[HSE] diamond cubic silicon in No. 227, substitutional beryllium impurity, charge -1, spin 1/2, about Cs symmetry, nucleus: Si with 1 Be at 2.21 Å and 3 Si at 2.35 to 2.38 Å, 3.64 Å from the atom with the most spin, mean of 2 alike (remark: probably depends on the cell's size; the isotropic part lacks core polarization): isotropic part of the ²⁹Si hyperfine tensor = -9.74 MHz, A_dip(²⁹Si) (A∥ = A_iso + 2A_dip) = -4.06 MHz
[DD-PBE0 on HSE06 geometries] 4H-SiC in P63mc, Cd on Si's site, 4H polytype, charge 0, spin 1, on the hexagonal site of Si, about Cs symmetry, nucleus: Si with 4 C at 1.86 to 1.89 Å, 1.86 Å from the atom with the most spin (remark: the isotropic part lacks core polarization): isotropic part of the ²⁹Si hyperfine tensor = 9.53 MHz, A_dip(²⁹Si) (A∥ = A_iso + 2A_dip) = -0.57 MHz